Simulation summary

According to r²SCAN, a Ga atom (with a share of the trapped electrons; neighbours O at 1.87, 1.87 and 1.92 Å; nearest metal Zn at 2.33 Å; 3.32 Å from the defect) at interstitial H (charge -1; as a hydroxyl; nearest metals In at 2.6 Å, In at 2.6 Å, In at 3.2 Å, Ga at 3.3 Å and Zn at 3.7 Å) in a-InGaZnO (In:Ga:Zn = 3:1:1) (remark: a learned potential made the glass; metals trap two of the electrons, and in HSE06 such forms are almost never as stable as charge +1) has a gain of s electrons in the atom's sphere (relative to the same atom without the defect) of 0.12.
According to r²SCAN with a full core hole, an O atom (neighbours Ga at 1.88 Å (which has 5 O), Zn at 1.96 Å (4 O), Zn at 2.02 Å (4 O), In at 2.23 Å (6 O)) in amorphous InGaZnO4 (cooled at 3 K/ps) (defect-free, quenched sample 1, 1 eV broadening, energy scale calibrated to ZnO's measured peak) (remark: such values missed their lab check; a learned potential made the glass) has an onset of the O K-edge absorption (where the cross-section reaches 0.25 Mb) of 532.91 eV, a centroid of the O K-edge absorption (over 528 to 548 eV) of 538.55 eV, a peak energy of the O K-edge absorption (1st of 3 peaks) of 534.7 eV, a peak energy of the O K-edge absorption (2nd of 3 peaks) of 537.8 eV and a peak energy of the O K-edge absorption (3rd of 3 peaks) of 545.9 eV.